Simulation summary

Task: estimate the DFT-PBE result for the (11-20) facet of AgBiPI [R3m] (8.1 Å film).
Answer: VBM depth below vacuum 4.88 eV

Task: estimate the DFT (r2SCAN) result for Cu3Al [Pmmn].
Answer: a 4.191 angstrom, unit cell dimension b 5.133 angstrom and unit cell dimension c 4.484 angstrom